Computed values

Calculations on gaseous SiMe3(SMe) (name: (methanethiolato)trimethylsilane) with binary-encounter-Bethe (BEB) theory on Hartree-Fock orbitals with an ωB97M-V threshold (remark: not checked against measurements) yield a peak electron-impact TICS of 18.5 Å² and an incident electron energy at maximum ionization cross section of 69 eV.

With r2SCAN+rVV10, we obtain for an inhibitor layer of trimethoxy(propyl)silane (bound by Si(nPr)(OMe)3 → SiC5H13O2* + CH2O* + ½ H2) on Mo(110) (clean surface) (1.54 nm² cell, 0.7 molecules per nm²) (remark: the first product reacted further) a vacuum level relative to the Fermi level, E_vac − EF of 3.80 eV.

With LDA, we obtain for Al0.75Sc0.25N (wurtzite), Gd content 12.5% of cation sites (stress-free, one quasi-random Al30Sc12Gd6N48 cell, single domain) (remark: not checked against measurements) an e33 piezoelectric coefficient of 2.75 C/m2, an e31 piezoelectric coefficient of -0.80 C/m2, an e15 piezoelectric coefficient of -0.32 C/m2 and an effective piezoelectric stress coefficient e31,f of a clamped film of -2.64 C/m2.

Calculations on the band of the antisymmetric Si-N stretch of NH bonded to two Si (mixed with the bend of NH bonded to two Si; one mode per cell) at the reacting site after the step N-H* + Hf(NMe2)4 → N-Hf(NMe2)3* + HNMe2 on NH2/NH-terminated β-Si3N4(0001) (6.0 NH2 nm⁻², 6.0 NH nm⁻²) (1.5 nm² cell) with rev-vdW-DF2 (remark: such values missed their lab check in r2SCAN+rVV10; the product may have lower forms) yield a harmonic vibrational wavenumber ν̃ of 906 cm-1.

With r2SCAN, we obtain for N on O's site next to interstitial H in hexagonal La2O3 (space group P-3m1) (charge 0, on the O site with 6 La at 2.73 Å) (remark: such values missed their lab check, which had only other elements) an initial-state La 3d core-level shift (CLS) in binding energy vs. pristine bulk, mean over 3 atoms 2.6 Å from the defect centre of -0.05 eV and an initial-state La 3d core-level shift (CLS) in binding energy vs. pristine bulk, mean over 3 atoms 3.0 Å from the defect centre of -0.06 eV.

Calculations on a surface Ni atom (bonded to H and 4 Si, and to Si of the adsorbate; 0.1 Å above the adsorbate-free surface's top heavy atom) beside reacted SiH4 (split into SiH3 (on Ni and Si) and H (on Si)) on bare Pnma-NiSi(010) (shortest cell edge along b) (coverage 0.89 per nm²) with PBEsol ΔSCF on r2SCAN+rVV10 geometries (remark: its lab check passed, but had no case like this; the thin slab distorts; the surface is metastable, as it has a lower form; other products may be lower) yield a ΔBE(Ni 2p3/2) vs. the substrate peak of -0.47 eV.

Calculations on a Cl atom (in ClF2; bonded to 2 F, and to O of the surface) of reacted ClF3 (split into ClF2HO (with OH from the slab, with no bond to the surface) and F (on Si)) on hydroxylated α-cristobalite SiO2(101) (single silanols, 4.9 OH/nm²) (coverage 0.61 per nm²) with r2SCAN ΔSCF on r2SCAN+rVV10 geometries (remark: not checked against measurements; other products may be lower) yield a Cl 2p3/2 CLS in the initial-state approximation, relative to Cl bonded to 3 F in an isolated ClF3 molecule of -1.16 eV.

Calculations on a Ga atom (bonded to 5 O; 2.33 Å from the defect) at interstitial H (charge -1; as a hydroxyl; nearest metals Zn at 2.3 Å, Ga at 2.3 Å, In at 2.6 Å, Ga at 2.7 Å and Ga at 3.2 Å) in InGaZnO4 in the amorphous state with HSE06 on r2SCAN geometries (remark: such values missed their lab check; a learned potential made the glass; it may ionize in a larger cell; metals trap two of the electrons, and in HSE06 such forms are almost never as stable as charge +1; includes a lasting rearrangement of the glass; the sign means little, as η is near 1) yield a nuclear quadrupole coupling constant C_Q of ⁷¹Ga of -16.3 MHz.